PBEsol run on AgY4 (space group I4/mmm) finished: bulk modulus = 48 GPa